Calculated properties

We ran r2SCAN+D3(BJ) on Sb2S3 (C2/m) and found that its calculated smallest valence-to-conduction band gap at the same k-point is 1.124 eV. In experiments on Sb2S3 (Pnma), the smallest direct gap is 1.72 eV (single crystal, optical absorption).
We ran HSE06@PBE on a (0 1 0) slab of Ge3STe2 (Cm) (8.1 Å film) and found that its calculated smallest valence-to-conduction band gap at the same k-point is 1.193 eV.